Computed values

HSE06 hybrid DFT gives Si on Zr's site next to interstitial O in monoclinic ZrO2 (space group P21/c) (in its lowest form at each charge) (remark: it may have changed its form; not checked against measurements) a change in formation energy at -2% biaxial strain in the (001) plane (charge 0) of -160 meV.

HSE06 hybrid DFT gives Ag on Si's site in α-quartz SiO2 (space group P3221) (in its lowest form at each charge) (remark: the supercell may bias an open shell's anisotropy; a doubtful electronic state; it may have changed its form; not checked against measurements) a change in formation energy at -2% biaxial strain in the (001) plane (charge 0) of 113 meV.